First-principles data

Task: estimate the r2SCAN result for hcp Ag.
Answer: percent a-axis strain at 1% volumetric strain 0.34 and percentage change in lattice constant c for a volume change of 1% 0.32